| Formula | Symmetry | Case | Functional | Result |
|---|---|---|---|---|
| KMg2NaP2 | P4mm, tetragonal | arsenic-for-phosphorus substitution (site 2 of 2), 1 in 8 | r²SCAN | lattice parameter a 4.396 Å; length of lattice vector c 7.302 Å; average nearest-neighbor distance at the 4-coordinate dopant site 2.685 Å; per-atom volume change ΔV/V_0 0.925 % |
| Al3Pt5 | Pbam, orthorhombic | silver-for-platinum substitution (next to 5 Al and 7 Pt), 1 in 20 | r²SCAN | lattice parameter a 5.432 Å; b-axis length 10.80 Å; length of lattice vector c 3.984 Å; average nearest-neighbor distance at the 12-coordinate dopant site 2.791 Å; per-atom volume change ΔV/V_0 0.507 % |
| GaScY | P4/nmm, tetragonal | - | r²SCAN | lattice parameter a 4.275 Å; length of lattice vector c 7.905 Å |
| AlAuHf | F-43m, cubic | zinc-for-aluminum substitution, 1 in 16 | r²SCAN | lattice parameter a 6.250 Å; average nearest-neighbor distance at the 4-coordinate dopant site 2.756 Å; per-atom volume change ΔV/V_0 0.015 % |